Simulation summary

| formula | case | theory | remark | one-third of the trace of the ¹⁷O hyperfine tensor [MHz] | principal value of A(¹⁷O) with the smallest magnitude [MHz] | ¹⁷O hyperfine principal value (intermediate in magnitude) [MHz] | largest-magnitude principal value of the ¹⁷O hyperfine tensor [MHz] |
|---|---|---|---|---|---|---|---|
| reduced-density amorphous InGaZnO4 (ρ = 5.53 g cm⁻³) | O atom (neighbours Ga at 1.87 Å (which has 4 O), Ga at 1.91 Å (4 O), Ga at 2.01 Å (4 O); 2.73 Å from the defect) at an O vacancy with one H 2.6 Å away (charge 0; as H on metal; the missing O was bonded to 1 Ga and 3 Zn; the metals nearest to the vacant site are Ga at 2.0 Å, Zn at 2.3 Å, Zn at 2.6 Å, Zn at 2.8 Å and Zn at 3.3 Å) | LAK on r²SCAN geometries | not checked against measurements; a learned potential made the glass; the structure isn't a minimum in HSE06; it may ionize in a larger cell; this form is never the stable one in HSE06 | -84.2 | -77.4 | -78.0 | -97.1 |
| amorphous indium gallium oxide with an atomic In:Ga ratio of 1:5 | O atom (neighbours Ga at 1.96 Å (which has 4 O), Ga at 1.98 Å (5 O), Ga at 2.07 Å (6 O), In at 2.28 Å (5 O); 2.75 Å from the defect) at an O vacancy holding one H (charge 0; as H on metal; the missing O was bonded to 3 Ga; nearest metals Ga at 1.8 Å, Ga at 2.1 Å, Ga at 2.1 Å, In at 3.2 Å and Ga at 3.4 Å) | LAK on r²SCAN geometries | not checked against measurements; a learned potential made the glass; it may ionize in a larger cell; this form is never the stable one in HSE06 | -53.6 | -46.4 | -46.5 | -68.0 |